First-principles data

adsorbate-free Co (0001) facet, C atom (in C5MoO5; bonded to O and Mo; one of 2 alike) of reacted Mo(CO)6 (split into C5MoO5 (on Co) and CO (on Co)), surface coverage 1.19 nm⁻²
functional: r2SCAN ΔSCF on r2SCAN+rVV10 geometries
remark: its lab check passed, but had no case like this; other products may be lower
BE(C 1s) relative to the Fermi edge with single-line experimental calibration: 285.86 eV

the gas-phase ion-pair formation e⁻ + n-C3F7OCH3 → C2F5⁻ + CH3OCF2⁺ + e⁻, parent molecule: heptafluoropropyl methyl ether
functional: ωB97M-V//ωB97X-D3(BJ)
remark: not checked against measurements
thermodynamic threshold energy at 0 K: 9.15 eV

β-Si$_{3}$N$_{4}$, carbon in an interstitial position (C$_\text{i}$), minimum-energy configuration at every charge state
functional: r2SCAN
remark: the supercell may bias an open shell's anisotropy; not checked against measurements
dE_f/dε for biaxial strain in the (001) plane, tension positive, q = 0: -127 meV/%
strain derivative of the defect formation energy for uniaxial stress along [100] (tensile strain positive), charge state 0, minimum over defect orientations: -90 meV/%
maximum ∂E$_{form}$/∂ε over orientations, uniaxial tension along [100] with lateral relaxation, charge state 0: 21 meV/%

5-layer stack of WS2 in AbA CaC AcA BaB AbA stacking, stacking listed bottom to top, anions in uppercase
functional: rev-vdW-DF2
remark: not checked against measurements
vertical distance between the adjacent surface atomic planes of layers 1 and 2, counted from the bottom: 3.051 Å
vertical distance between the adjacent surface atomic planes of layers 2 and 3, counted from the bottom: 3.055 Å
vertical distance between the adjacent surface atomic planes of layers 3 and 4, counted from the bottom: 3.050 Å
vertical distance between the adjacent surface atomic planes of layers 4 and 5, counted from the bottom: 3.056 Å

amorphous InGaZnO_x (In/Ga/Zn molar ratio 3/2/1), O atom (bonded to 3 In and 1 Zn at 1.93 to 2.30 Å), quenched sample no. 1, free of defects
functional: HSE06 on r2SCAN geometries
remark: such values missed their lab check; a learned potential made the glass; the sign means little, as η is near 1
C_Q (e²qQ/h) of ¹⁷O: -2.18 MHz

W (space group Im$\bar{3}$m), ruthenium substitutional (Ru$_\text{W}$)
functional: RPBE + defect scattering theory
specific residual resistivity (dilute limit): 5.30 μΩ cm per at.%

Sb solute at the Σ5(310)[001] STGB in fcc Cu, one segregated atom for every 0.81 nm² of boundary
functional: RPBE
remark: only its sign in r2SCAN was checked against measurements
free-surface minus interface segregation energy per solute atom (Rice-Wang, negative = embrittling), with the solute at its as-cleaved surface site: -0.63 eV

Br loss from SiBr$_{2}$I* to give SiBrI* and Br* on Si-terminated C49-TiSi$_{2}$(021) (a axis shortest, b axis longest)
functional: r2SCAN+rVV10//rev-vdW-DF2
remark: not checked against measurements; the surface itself rearranges; a bond is so stretched that an adsorbate may be little more than its pieces
ΔE of reaction with adsorbates at infinite separation: -0.62 eV

unsupported (0001) nanosheet of 5 cation layers taken from the wurtzite polymorph of GaN (P6_3mc), without adsorbed species
functional: r2SCAN+rVV10
remark: not checked against measurements; unsure, as the film's gap is nearly or fully closed in r2SCAN+rVV10; includes the effect of the field from its faces' net charge; it may have no barrier to the lower form; only metastable
surface excess energy per unit area relative to the parent crystal, averaged over both sides: 3.451 J/m2
energy referenced to the bulk hexagonal wurtzite (P63mc) crystal: 756.7 meV per cation
ΔE above the lowest-energy configuration found for the same film: 50 meV per cation

unsupported (010) nanosheet comprising 8 cationic layers of orthorhombic Pca21-Hf$_{0.5}$Zr$_{0.5}$O$_{2}$, polar axis: c, ordering: alternate Hf and Zr planes, adsorbates: none
functional: r2SCAN+rVV10
remark: not checked against measurements
normalised mid-film polar displacement δ/δ$_{bulk}$ along the bulk displacement direction: 106 %
modulus of the in-plane polar displacement u$_{IP}$ (cations relative to anions, slab centre): 0.307 Å
absolute out-of-plane polar displacement of the cations with respect to the anions at mid-film: 0.000 Å

free-standing (10$\bar{1}$0)-cut membrane of corundum-structured Al$_{2}$O$_{3}$ (R$\bar{3}$c) comprising 6 cationic layers, Miller indices referred to a 4.8 × 4.8 × 13.0 Å cell, clean surface
functional: r2SCAN+rVV10
remark: this method missed its lab check
(d_1,2 − d$_{bulk}$)/d$_{bulk}$ for cation planes numbered from the surface (mean over both sides of the slab): -18.9 %
(d_2,3 − d$_{bulk}$)/d$_{bulk}$ for cation planes numbered from the surface (mean over both sides of the slab): 16.0 %
(d_3,4 − d$_{bulk}$)/d$_{bulk}$ for cation planes numbered from the surface (mean over both sides of the slab): -10.5 %

freestanding Hf$_{0.5}$Zr$_{0.5}$O$_{2}$ membrane with ($\bar{1}$11) faces and 6 cation layers, derived from the monoclinic P21/c polymorph, Hf and Zr in alternate planes, bare, doped with 1 Ge for Hf per 44 Å² cell, dopants in the second cation layer
functional: r2SCAN on r2SCAN+rVV10 geometries
remark: the same calculation in r2SCAN+rVV10 missed its lab check
segregation energy from the film's middle (negative if favorable): -0.032 eV per Ge

WC (space group P$\bar{6}$m2), oxygen in an interstitial position (O$_\text{i}$), ground-state configuration, O adjacent to 3 W and 6 C, for H$_{2}$O reacting to give dissolved O and free H$_{2}$
functional: RPBE on rescaled r2SCAN geometries
remark: not checked against measurements
dissolution energy neglecting zero-point vibrations: 4.85 eV
ΔE$_{sol}$ (with r2SCAN ZPE correction): 4.70 eV

pristine RuAl (110) facet, surface Ru atom (bonded to 6 Al and 4 Ru, and to Cl of the adsorbate; 0.1 Å above the adsorbate-free surface's top heavy atom; one of 2 alike) beside reacted AlCl3 (split into AlCl2 (on Ru) and Cl (on Al and Ru)), surface coverage 1.00 nm⁻²
functional: PBEsol ΔSCF on r2SCAN+rVV10 geometries
remark: its lab check passed, but had no case like this; its calibration, in a metal, may not carry over; other products may be lower
BE(Ru 3d5/2) relative to the Fermi edge with single-line experimental calibration: 278.65 eV

amorphous InGaZnO$_{4}$ film surface with an areal OH density of 6.9/nm², tetrakis(dimethylamido)hafnium adsorbed on a full inhibitor layer of butanethiol (bound by BuSH + OH* → C4H9S* + H2O; 5.2 per nm²), less one molecule per cell,, 1.16 nm² supercell
functional: r2SCAN+rVV10
remark: not checked against measurements; one patch of a glass that a learned potential made; the slab has a lower form
ΔE$_{ads}$ for the molecularly adsorbed state (negative = stable): -0.66 eV

the gas-phase dissociative ionization e⁻ + Hacnac → CH3NHC(CH2)CHC(O)CH3 + H⁺ + 2 e⁻, parent molecule: 4-methylamino-3-penten-2-one
functional: ωB97M-V//ωB97X-D3(BJ)
thermodynamic threshold energy at 0 K: 17.33 eV

elementary step cyclo[C(CH$_{2}$)CHCHCHCH]* → cyclo[C(CH$_{2}$)CCHCHCH]* + H* on the Pt(111) surface
functional: optB88-vdW//rev-vdW-DF2
remark: not checked against measurements
ΔE of reaction with adsorbates at infinite separation: 0.95 eV

epitaxial Pt strained to the in-plane lattice of Ir(111)
functional: PBEsol
remark: the same calculation in r2SCAN+rVV10 missed its lab check on wetting
formation energy per atom of monolayer 1 relative to the unstrained bulk metal (negative = wetting): -0.37 eV
formation energy per atom of monolayer 2 relative to the unstrained bulk metal: -0.02 eV
formation energy per atom of monolayer 3 relative to the unstrained bulk metal: 0.07 eV
formation energy of the first monolayer per unit area, from the bulk metal and the bare substrate: -0.94 J/m2
energy per atom for the first ML to go subsurface, under the outermost substrate layer: 0.60 eV

gas-phase ion-pair formation e⁻ + AlCl(OiPr) → Al(OiPr)⁺ + Cl⁻ + e⁻
functional: PBE0-D3(BJ)//ωB97X-D3(BJ)
remark: not checked against measurements
thermodynamic threshold energy at 0 K: 8.04 eV

gaseous ZnCl2(NH3), name: amminedichlorozinc
functional: ωB97X-D3(BJ)
zero-point energy E$_{ZP}$: 1.108 eV
harmonic wavenumber of the lowest-frequency vibration: 19 1/cm
ω$_{max}$ (harmonic): 3618 1/cm

reaction ZrOBr(g) + e⁻ → ZrO⁺(g) + Br(g) + 2e⁻
functional: B2GP-PLYP-D3(BJ)//ωB97X-D3(BJ)
remark: not checked against measurements
thermodynamic threshold energy at 0 K: 11.00 eV

amorphous InGaZnO_x (In/Ga/Zn molar ratio 2/1/2), O atom (neighbours Ga at 1.83 Å (which has 4 O), Ga at 1.86 Å (3 O), Zn at 1.93 Å (4 O); 2.71 Å from the defect) at an O vacancy (charge 0; the missing O was bonded to 3 In and 1 Ga; nearest metals Ga at 1.8 Å, In at 2.0 Å, In at 2.4 Å, In at 2.5 Å and Ga at 3.5 Å), broadened by 1 eV, energy scale aligned to the experimental peak of ZnO
functional: r2SCAN with a full core hole
remark: such values missed their lab check; a learned potential made the glass
oxygen K-edge XAS onset (0.25 Mb cross-section threshold): 532.38 eV
center of mass of the O K-edge XAS spectrum between 528 and 548 eV: 539.17 eV
1st peak energy in O K-XANES (of 4 peaks): 534.7 eV
O K-edge absorption peak energy (2nd of 4 peaks): 538.4 eV
E$_{peak}$ (O K-edge absorption, peak 3 of 4): 540.4 eV
E$_{peak}$ (O K-edge XAS, peak 4 of 4): 543.7 eV

hydroxylated wurtzite ZnO(0001) surface with 5.6 OH per nm² in bridge sites, surface Zn atom (bonded to 3 O, and to N of the adsorbate; 0.7 Å below the adsorbate-free surface's top heavy atom) beside the adsorbed product of the step O-H* + Zr(NMe2)4 → O-Zr(NMe2)3* + HNMe2, surface coverage 0.92 nm⁻²
functional: r2SCAN ΔSCF on r2SCAN+rVV10 geometries
remark: its lab check passed, but had no case like this; the slab has an unscreened polarization field; the product may have lower forms
relaxation contribution to the Zn 2p3/2 chemical shift with respect to the substrate peak: 0.30 eV

formation of SiH$_{3}$SiH$_{2}$ and HBr from Si$_{2}$H$_{6}$ and a free Br atom via gas-phase abstraction
functional: r2SCAN-D4//ωB97X-D3(BJ)
298 K reaction enthalpy: -9.9 kJ mol⁻¹